[r2SCAN with HSE06 band edges] anatase TiO₂ in I4₁/amd, Mnᵢ (remark: a lower state may be missing; less sure for a partly filled d or f shell; an unsure finite-size correction; the carriers may be the host's own; a charge may not be stable; the host's gap is unsure): E(6+/5+) - E_VBM = 0.42 eV, E_CBM - E(6+/5+) = 3.21 eV
[HSE] tetragonal perovskite PbTiO₃, Na_Ti (remark: the host's gap is unsure): E(1-/3-) - E_VBM = 0.37 eV, E_CBM - E(1-/3-) = 2.78 eV
[r2SCAN+rVV10] Pd on W's site in free-standing monolayer 2H-WSe2 (remark: such values missed their lab check): E(1-/2-) - E_VBM = 2.10 eV, E_CBM - E(1-/2-) = -0.40 eV, charge-state transition energy E(-1/-2) on the absolute vacuum scale = -3.24 eV
[HISS] monoclinic HfO₂ in P2₁/c, Hg_Hf, spin-polarized, total moment 1 μB at charge state -3 and 0 μB at charge state -4, not the lowest-energy structure but a metastable one at charge state -3 (remark: one charge is never the lowest (negative U); it has rearranged away from the named sites; this method missed its lab check): E(3-/4-) - E_VBM = 4.60 eV, E_CBM - E(3-/4-) = 1.98 eV
[DD-r2SCAN] diamond cubic Si in Fd-3m, interstitial Re, in its lowest form at each charge: E(1+/0) - E_VBM = 0.70 eV, d(ET − EV)/dp, +1/0 level = -11 meV/GPa, linear pressure coefficient of E_CBM − ε(+1/0) = -6 meV/GPa; vs experimental value: Si (Fd-3m): defect level below the conduction band 0.35 eV (for Re, donor, interstitial, DLTS)
[dielectric-dependent range-separated hybrid r2SCAN] Sn-substitutional Al in freestanding ML 1T-SnSe₂ (remark: such values missed their lab check): E(1+/1-) - E_VBM = 1.04 eV, E_CBM - E(1+/1-) = 1.32 eV, charge-state transition energy E(+1/-1) on the absolute vacuum scale = -6.01 eV
[HSE] β-Si₃N₄, Hf_Si, M_tot = 0 μ_B at q = 0, M_tot = 1 μ_B at q = -1: E(0/1-) - E_VBM = 4.72 eV, E_CBM - E(0/1-) = 1.04 eV
[G0W0@r2SCAN + r2SCAN relaxation energies] C in Fd3̄m, Wᵢ (remark: a lower state may be missing; not converged with the cell's size; spin-orbit coupling matters here, and is left out; less sure for a partly filled d or f shell; the host's gap may be too narrow; not checked against measurements): E(1+/0) - E_VBM = 1.19 eV, E(0/1-) - E_VBM = 5.08 eV
[r2SCAN+rVV10 on r2SCAN geometries] excess Al atom in non-crystalline Na₂Si₂O₅, lowest-energy site per supercell, averaged over supercells (remark: not checked against measurements; a learned potential made the glass; charge or spin leaves the guest in some cells): E(1+/0) - E_VBM = 3.89 eV
[r2SCAN+rVV10] S_Mo defect in freestanding single-layer 2H-MoS₂ at −2% biaxial strain (remark: such values missed their lab check): E(1-/2-) - E_VBM = 2.47 eV, E_CBM - E(1-/2-) = -0.44 eV, charge-state transition energy E(-1/-2) on the absolute vacuum scale = -3.63 eV
[HSE] α-quartz SiO2 in P3221, Gd on Si's site (remark: the carriers may be the host's own; a charge may not be stable; the host's gap may be too narrow; not checked against measurements; 4f levels left out): E(3+/1+) - E_VBM = 0.41 eV, E_CBM - E(3+/1+) = 7.41 eV
[r²SCAN] GaN, Wᵢ, spin-polarized, total moment 0 μB at charge state +6 and 1 μB at charge state +5, not the lowest-energy structure but a metastable one at charge state +5 (remark: the same atoms are lower as another defect; an unsure charge correction; one charge would lose its carrier to a band; this method missed its lab check): E(6+/5+) - E_VBM = -0.13 eV, E_CBM - E(6+/5+) = 2.49 eV
[DD-RSH-CAM] GaP, Na_Ga: E(1-/2-) - E_VBM = 0.93 eV, E_CBM - E(1-/2-) = 1.38 eV
[r2SCAN with HSE06 band edges] cubic SrTiO₃ in Pm3̄m, Nᵢ (remark: a lower state may be missing; the host's gap is unsure): E(3+/2+) - E_VBM = 1.21 eV, E_CBM - E(3+/2+) = 2.12 eV, E(0/1-) - E_VBM = 2.15 eV, E_CBM - E(0/1-) = 1.18 eV
[HSE] an adatom of H on the S face on free-standing monolayer WSSe (Janus 2H) (remark: the same atoms are lower as another defect; such values missed their lab check): E(1+/0) - E_VBM = 1.37 eV, E_CBM - E(1+/0) = 0.87 eV, charge-state transition energy E(+1/0) on the absolute vacuum scale = -4.44 eV, E(0/1-) - E_VBM = 2.06 eV, E_CBM - E(0/1-) = 0.18 eV, charge-state transition energy E(0/-1) on the absolute vacuum scale = -3.76 eV
[HSE] sinoite (Si₂ON₂), Wᵢ (remark: a lower state may be missing; spin-orbit coupling matters here, and is left out; less sure for a partly filled d or f shell; a charge may not be stable; the host's gap may be too narrow; this method missed its lab check): E(2+/1+) - E_VBM = 3.14 eV, E_CBM - E(2+/1+) = 3.45 eV, E(1+/0) - E_VBM = 3.17 eV, E_CBM - E(1+/0) = 3.43 eV, E(1-/2-) - E_VBM = 5.38 eV, E_CBM - E(1-/2-) = 1.22 eV
[G0W0@r2SCAN + r2SCAN relaxation energies] ordered Hf₀.₅Zr₀.₅O₂ in P2₁, Cᵢ, chemically ordered alloy (remark: a lower state may be missing; a charge may not be stable; the host's gap may be too narrow; not converged with the cell's size; not checked against measurements): E(2+/1+) - E_VBM = 3.43 eV, E(1+/0) - E_VBM = 3.34 eV, E(0/1-) - E_VBM = 3.62 eV
[r²SCAN] interstitial O in a non-crystalline In-Ga-Zn mixed oxide (In:Ga:Zn = 1:1:4 by moles of metal), at a site where it rests at charge 0 as a peroxide ion, with O bonded to Zn at 2.03 Å, Zn at 2.10 Å, Zn at 2.11 Å, and O bonded to Zn at 1.96 Å, In at 2.26 Å (remark: a learned potential made the glass; not checked against measurements, and a related check on crystals missed; one site in one model): E(0/2-) - E_VBM = 0.67 eV
[HSE06 + a hydrogenic model with r2SCAN's band mass] beta-Ga2O3 in C2/m, interstitial Mg (remark: a lower state may be missing; the host's gap may be too narrow; this method missed its lab check): E(2+/1+) - E_VBM = 4.10 eV, E_CBM - E(2+/1+) = 0.12 eV, E(1+/0) - E_VBM = 4.19 eV, E_CBM - E(1+/0) = 0.03 eV
[DD-RSH-CAM] As₂Se₃ in C2/m, Mo_As, Wyckoff position 4i, 6-fold coordinated by Se, average bond length 2.68 Å (remark: less sure for a partly filled d or f shell; this method missed its lab check): E(1+/0) - E_VBM = 0.16 eV, E_CBM - E(1+/0) = 0.77 eV
[HSE] antimony ad-atom on a free-standing single sheet of hexagonal BN (remark: such values missed their lab check): E(1+/0) - E_VBM = 0.51 eV, charge-state transition energy E(+1/0) on the absolute vacuum scale = -6.06 eV, E(0/1-) - E_VBM = 5.08 eV, charge-state transition energy E(0/-1) on the absolute vacuum scale = -1.48 eV
[DD-r2SCAN] rutile GeO₂, Ag_Ge, most favourable atomic arrangement for each defect charge (remark: not checked against measurements): E(0/1-) - E_VBM = 1.90 eV, d(ET − EV)/dp, 0/-1 level = 11 meV/GPa, linear pressure coefficient of E_CBM − ε(0/-1) = 41 meV/GPa
[dielectric-dependent range-separated hybrid r2SCAN] Cl atom adsorbed on the surface of a freestanding 1T-ZrSe₂ monolayer (remark: depends on the cell's size; one charge is never the lowest in HSE06 (negative U); such values missed their lab check): E(1+/0) - E_VBM = 0.65 eV, E_CBM - E(1+/0) = 1.18 eV, charge-state transition energy E(+1/0) on the absolute vacuum scale = -5.85 eV
[DD-RSH-CAM] yttrium aluminum garnet (Y₃Al₅O₁₂), Mg_Y (remark: the carriers may be the host's own; a charge may not be stable; the host's gap may be too wide; this method missed its lab check): E(1+/0) - E_VBM = 1.86 eV, E_CBM - E(1+/0) = 6.22 eV
[HSE06 on r2SCAN geometries] excess Ga atom in non-crystalline Si₂N₂O, lowest-energy site per supercell, averaged over supercells (remark: not checked against measurements; a learned potential made the glass; the guest binds to a flaw of the glass in some cells; an electronic state is unsure): E(1+/0) - E_VBM = 2.93 eV
[HSE06 on r2SCAN geometries] one additional Zn atom in an amorphous SiO₂ network carrying one OH group per six Si atoms, lowest-energy site per supercell, averaged over supercells (remark: not checked against measurements; the glass is a bond-switching model): E(2+/0) - E_VBM = 3.40 eV
[r2SCAN with HSE06 band edges] sapphire (Al₂O₃), P_O (remark: the host's gap may be too narrow; this method missed its lab check): E(1+/0) - E_VBM = 3.56 eV, E_CBM - E(1+/0) = 4.55 eV, E(0/1-) - E_VBM = 4.60 eV, E_CBM - E(0/1-) = 3.51 eV
[HSE] Al adatom on free-standing monolayer 2H-MoTe₂ (remark: the defect holds the carrier little better than the perfect sheet does; such values missed their lab check): E(0/1-) - E_VBM = 1.46 eV, E_CBM - E(0/1-) = 0.11 eV, charge-state transition energy E(0/-1) on the absolute vacuum scale = -3.76 eV
[r²SCAN] interstitial O in amorphous In-Ga oxide (In:Ga = 3:1), at a site where it rests at charge 0 as a peroxide ion, with O bonded to Ga at 2.04 Å, In at 2.14 Å, and O bonded to In at 2.16 Å, In at 2.32 Å, In at 2.40 Å (remark: a learned potential made the glass; not checked against measurements, and a related check on crystals missed; one site in one model): E(0/2-) - E_VBM = 0.94 eV
[r2SCAN+rVV10] vacancy of Se in free-standing monolayer MoSSe (Janus 2H) (remark: such values missed their lab check): E(0/1-) - E_VBM = 1.40 eV, E_CBM - E(0/1-) = 0.27 eV, charge-state transition energy E(0/-1) on the absolute vacuum scale = -4.48 eV
[r2SCAN with HSE06 band edges + a hydrogenic model with r2SCAN's band mass] bixbyite In2O3 in Ia-3, interstitial Al (remark: a lower state may be missing; the host's gap may be too narrow): E(2+/1+) - E_VBM = 2.50 eV, E_CBM - E(2+/1+) = 0.10 eV, E(1+/0) - E_VBM = 2.58 eV, E_CBM - E(1+/0) = 0.03 eV
[DD-RSH-CAM] ordered Ge₀.₂₅Si₀.₇₅ in P4̄m2, Se_Ge, chemically ordered alloy (remark: a less sure level; may be too deep; a charge may not be stable; this method missed its lab check): E(1+/0) - E_VBM = 0.55 eV, E_CBM - E(1+/0) = 0.35 eV